Computed values

The (001) surface of NaPTeO5 in P-1 (ending in O over Na, from the bulk band edges) was studied in HSE06, where its electron affinity equals 2.60 eV.

The (0001) facet of tungsten molybdenum selenide (W2MoSe6) in P3m1 (Se-terminated, with W, Se, Se, W, Se and Se beneath, from the bulk band edges) was studied in HSE06, where its electron affinity equals 3.76 eV.

Within HSE06, a BaCr(PO4)2(100) slab in C2/m (O-terminated, with O beneath, from the bulk band edges) is found to have an electron affinity of 6.41 eV.

The (10-1) facet of gadolinium tantalum oxide (GdTa3O9) in P21/m (Gd-terminated, with 2 O beneath, from the bulk band edges) was studied in r²SCAN, where its electron affinity equals 2.48 eV.

The (101) facet of magnesium gallium tin nitride (MgGa2SnN4) in I-42m (terminated by a half layer of Mg, with N beneath, from the bulk band edges) was studied in r²SCAN, where its electron affinity equals 3.87 eV.

an infinite-layer CaCuO2(100) slab (CuO-terminated, with CaO beneath, from the bulk band edges) was studied in HSE06, where its electron affinity equals 3.57 eV.

Within HSE06, the (310) surface of InAl2N3 in Cmc21 (ending in InAlN2 over Al, from the bulk band edges) is found to have an electron affinity of 2.93 eV.

Within r2SCAN+rVV10, a Rb2AgAsS4(10-1) slab in P-1 (Ag-terminated, with Rb2S2 beneath, from the bulk band edges) is found to have an electron affinity of 2.95 eV.

a CaCN2(100) slab in Pnma (N-terminated, with Ca beneath, from the bulk band edges) was studied in r²SCAN, where its electron affinity equals 0.66 eV.

a stannite Cu2CdSiTe4(110) slab in I-42m (Te-terminated, with 2 Cu beneath, from the bulk band edges) was studied in r2SCAN+rVV10, where its electron affinity equals 4.61 eV.

Within HSE06, the (110) facet of cadmium zinc telluride (CdZnTe2) in I-42d (Te-terminated, with CdZn beneath, from the bulk band edges) is found to have an electron affinity of 3.80 eV.

Within r2SCAN+rVV10, a Ba2GeAs2(11-1) slab in P21/c (As-terminated, with Ba beneath, from the bulk band edges) is found to have an electron affinity of 2.42 eV.

Within r2SCAN+U, a La2NiO3F2(110) slab in Cccm (F-terminated, with Ni beneath, from the bulk band edges) is found to have an electron affinity of 1.97 eV.

Within r2SCAN+U, the (110) facet of scandium tungsten oxide (Sc3WO7) in C2221 (terminated by a half layer of O, with 2 O, 2 Sc, 2 Sc, 2 O, 2 O and 2 O beneath, from the bulk band edges) is found to have an electron affinity of 3.55 eV.

Within r²SCAN, the (103) surface of BiOSe in I4/mmm (ending in OSe over 2 Bi, from the bulk band edges) is found to have an electron affinity of 4.33 eV.

a fluorite-type BaCl2(111) slab (Cl-terminated, with Ba beneath, from the bulk band edges) was studied in r2SCAN+rVV10, where its electron affinity equals 1.58 eV.

The (100) facet of strontium gallium tungsten oxide (Sr2GaWO6) in P21/c (terminated by a half layer of Ga, with O beneath, from the bulk band edges) was studied in r2SCAN+U, where its electron affinity equals 2.54 eV.

The (210) surface of rock-salt CsF in Fm-3m (ending in CsF over CsF, from the bulk band edges) was studied in HSE06, where its electron affinity equals -0.51 eV.

The (001) surface of Bi3SbSe3 in P21/m (ending in BiSe2 over 2 Bi, from the bulk band edges) was studied in r2SCAN+rVV10, where its electron affinity equals 4.53 eV.

a Ca4GeN4(001) slab in P21/c (Ca-terminated, with N beneath, from the bulk band edges) was studied in r²SCAN, where its electron affinity equals 0.43 eV.

The (210) facet of barium manganese uranium oxide (Ba2MnUO6) in Fm-3m (terminated by O (out of MnUO4), with Ba2O (out of Ba2O2) and MnUO4 beneath, from the bulk band edges) was studied in HSE06, where its electron affinity equals 1.88 eV.

Within r²SCAN, the (001) facet of copper chromium tin sulfide (CuCrSnS4) in Imma (terminated by 2 S, with 2 Sn beneath, from the bulk band edges) is found to have an electron affinity of 4.81 eV.

Within r²SCAN, the (130) facet of strontium lutetium copper selenide (SrLuCuSe3) in Cmcm (Cu-terminated, with SrSe beneath, from the bulk band edges) is found to have an electron affinity of 2.76 eV.

The (10-10) facet of Sr-Ca-Bi compound Sr2CaBi2 in P-3m1 (terminated by a half layer of Ca, with SrBi beneath, from the bulk band edges) was studied in r2SCAN+rVV10, where its electron affinity equals 2.22 eV.